With r2SCAN, we obtain for ReBiCs₂O₆ (No. 146) a static ε_r of 8.6. With r2SCAN+rVV10, we obtain for BaHfSe3 (Pnma) a static ε_r of 54.1. With r2SCAN, we obtain for AlScCO (No. 166) a static ε_r of 21.8. Calculations on Li₄CN₂F₂ (No. 12) with HSE06 yield a static ε_r of 5.6. Calculations on Na4Al3Ge3O12I (P-43n) with r2SCAN yield a static ε_r of 5.4. Calculations on Na₂KB₃O₆ (No. 1) with r2SCAN yield a static ε_r of 6.8. Calculations on BaHI (P4/nmm) with r2SCAN yield a static ε_r of 9.6. With r2SCAN, we obtain for LuSbO₄ (No. 13) a static ε_r of 14.1. Calculations on IrBaKH₆ (No. 216) with r2SCAN yield a static ε_r of 7.4. With r2SCAN+rVV10, we obtain for AuK₂P (No. 63) a static ε_r of 11.1. With r2SCAN+rVV10, we obtain for BiPb₂TlTe₄ (No. 65) a static ε_r of 151.6. With r2SCAN+rVV10, we obtain for Tl₂I₃Br (No. 129) a static ε_r of 19.5. Calculations on ScTl₃F₆ (No. 148) with r2SCAN yield a static ε_r of 21.5. Calculations on xenotime yttrium phosphate (No. 141) with r2SCAN yield a static ε_r of 8.6. When it is measured, the static permittivity is 8.1 (xenotime, natural mineral). Calculations on CLYB (No. 225) with r2SCAN+rVV10 yield a static ε_r of 9.0. Calculations on Te₃O₈ (No. 5) with r2SCAN+rVV10 yield a static ε_r of 13.2. Calculations on KB₅C (No. 129) with r2SCAN yield a static ε_r of 6.7. Calculations on CuNa₅OTe₂ (No. 99) with r2SCAN yield a static ε_r of 9.5. Calculations on Ca3BN3 (P4/mmm) with r2SCAN yield a static ε_r of 15.7. With r2SCAN+rVV10, we obtain for TlLi₃Cl₆ (No. 5) a static ε_r of 10.9. Calculations on CdTl₂SiSe₄ (No. 121) with r2SCAN+rVV10 yield a static ε_r of 21.1. With r2SCAN+rVV10, we obtain for Tl₃AsTe₃ (No. 1) a static ε_r of 30.1. With r2SCAN, we obtain for antifluorite sodium oxide a static ε_r of 6.5. In experiments on it, the static permittivity is 15 (at 450 MHz). With r2SCAN, we obtain for Li2CaSnSe4 (I-42m) a static ε_r of 13.7. Calculations on trigonal Cr₂NaK₃O₈ with r2SCAN yield a static ε_r of 8.6. Calculations on Na2ThF6 (P321) with r2SCAN yield a static ε_r of 14.5. Calculations on KHCO3 (P1) with r2SCAN yield a static ε_r of 5.0. With r2SCAN+rVV10, we obtain for tin(II) bromide iodide (No. 14) a static ε_r of 20.4. Calculations on Li₃BrF₆ (No. 8) with HSE06 yield a static ε_r of 7.8. Calculations on Ce2ZrO6 (P-3m1) with r2SCAN yield a static ε_r of 55.7. Calculations on TiRb₂OCl₄ (No. 99) with r2SCAN+rVV10 yield a static ε_r of 5.1. Calculations on Li₄BH₄Cl₃ (No. 159) with r2SCAN yield a static ε_r of 5.6.